Rh2PtTi2Al2 (space group R3m, No. 160), superlattice with a 1 + 1 repeat
functional: DFT-HSE06
remark: doubtful
electron effective mass m*: 0.90 m0

TiSnS4 (space group P2221, No. 17), superlattice with a 2 + 2 repeat
functional: GLLB-SC
remark: doubtful
direction-averaged hole mass m_h (harmonic mean): 2.566 m0

FePd2Cu (space group P4/mmm, No. 123)
functional: MACE-MPA-0 (machine-learned potential)
c44: 90.68 GPa
Poisson's ratio from the Hill-averaged bulk and shear moduli: 0.335
polycrystalline longitudinal sound velocity: 4.897 km s⁻¹
shear sound speed (polycrystalline): 2.440 km s⁻¹
Debye temperature (elastic): 338.9 K

TiNbPt2Si2 (space group P21/c, No. 14), superlattice with a 2 + 2 repeat
functional: DFT-PBEsol
remark: doubtful: the average over energy may be far from the value at the Fermi level itself, and can even change the other way
average DOS within approximately ±0.4 eV of the Fermi level: 0.545 states/eV per atom

Pd2AgSn (space group Fm-3m, No. 225)
functional: vdW-DF3-opt2
average DOS within approximately ±0.4 eV of the Fermi level: 0.397 states/eV per atom

MnWP2 (space group P63/mmc, No. 194)
functional: PET-OMat-S (machine-learned potential)
c44: 176.8 GPa
highest Γ-point phonon frequency of the simulation cell: 413.5 cm⁻¹
Poisson's ratio from the Hill-averaged bulk and shear moduli: 0.224
polycrystalline longitudinal sound velocity: 5.871 km s⁻¹
shear sound speed (polycrystalline): 3.503 km s⁻¹
Debye temperature (elastic): 483.2 K

Fe3Ir (space group P63/mmc, No. 194)
functional: DFT-r2SCAN
lattice parameter a: 5.065 angstrom
c lattice constant: 3.974 angstrom
mass per unit volume: 13.53 g cm⁻³
mean nearest-neighbour distance: 2.440 angstrom
Ir–neighbour distance averaged over the 12 closest atoms: 2.520 angstrom

MnIrPt2 (space group P4/mmm)
functional: WC
remark: not the ground state
calculated band gap: 0.00 eV

ScNbN2 (space group R3m, No. 160)
functional: PET-MAD-S 1.6 (machine-learned potential)
incompressibility: 243 GPa

TaAl2 (space group Pnma)
functional: TM
average DOS within approximately ±0.4 eV of the Fermi level: 0.395 states/eV per atom

Nb2IrPtSi2 (space group Pmc21, No. 26), superlattice with a 1 + 1 repeat
functional: PET-OMat-S (machine-learned potential)
E_form: -0.84 eV atom⁻¹

MgAu2Ga (space group P63/mmc)
functional: WC
calculated band gap: 0.00 eV

BaAg2Ga (space group R-3m)
functional: mBEEF
average DOS within approximately ±0.4 eV of the Fermi level: 0.505 states/eV per atom

Zr2Ti2Mn3Rh (space group P4/mmm, No. 123), superlattice with a 4 + 4 repeat
functional: DFT-PBEsol
remark: doubtful: it relaxed to a cell whose proportions differ from the given one's by over 8%
average volume per atom: 14.5 Å³ per atom

CsZnP (space group P63/mmc, No. 194)
functional: DFT-r2SCAN
E_form: -0.54 eV atom⁻¹

Ti2Fe3As2 (space group R3m, No. 160)
functional: DFT-r2SCAN
remark: doubtful
electron effective mass m*: 3.15 m0